compound, symmetry, system, method, remark, isotropic ²⁷Al hyperfine coupling a [MHz], axial ²⁷Al hyperfine coupling b (A∥ = a + 2b) [MHz]
alpha-Al2O3, R-3c, "N on O's site next to interstitial H, charge +1, spin 1/2, about C1 symmetry, nucleus: Al with 5 O at 1.82 to 2.01 Å and 1 N at 2.18 Å, 2.18 Å from the atom with the most spin", PBEsol on HSE06 geometries, the isotropic part lacks core polarization, -10.0, 1.58
wurtzite AlN, P63mc, "vacancy of N next to interstitial H, charge +1, spin 1/2, about C1 symmetry, nucleus: Al with 1 H at 1.79 Å and 3 N at 1.84 to 1.85 Å, 3.43 Å from the atom with the most spin", r2SCAN on HSE06 geometries, this charge is never the stable one; the isotropic part lacks core polarization, 32.6, 4.11